Computed values

Ga4TeSe3 (space group P3m1); PBE+D3(BJ); bulk modulus K 30 GPa
Li4In2GaAs (space group R-3m); MACE-MPA-0 (machine-learned potential); bulk modulus K 38 GPa
MoSb (space group Pm-3m); r2SCAN meta-GGA; bulk modulus K 173 GPa
In2GaTl2Sb5 (space group Imm2); MACE-MPA-0 (machine-learned potential); bulk modulus K 41 GPa
IrCu (space group P4/mmm); PET-OMat-S (machine-learned potential); bulk modulus K 217 GPa
Hg3ZnSSe3 (space group R3m), on the lattice of Cd3ZnSSe3; PET-OMat-S (machine-learned potential); bulk modulus K 51 GPa
AlPb2TaO6 (space group Fm-3m); SevenNet-0 (machine-learned potential); bulk modulus K 175 GPa
InScAl4N6 (space group P3m1); PET-MAD-S 1.6 (machine-learned potential); bulk modulus K 179 GPa
PtNiGeSi (space group Pm); PET-OMat-S (machine-learned potential); bulk modulus K 146 GPa
Pb2TiSiO6 (space group Fm-3m); DFT (PBEsol); bulk modulus K 206 GPa
Ag2AuIn3Sn2 (space group Pm); SevenNet-l3i5 (machine-learned potential); bulk modulus K 42 GPa
HfFeCoNi (space group Pmm2); MACE-MPA-0 (machine-learned potential); bulk modulus K 150 GPa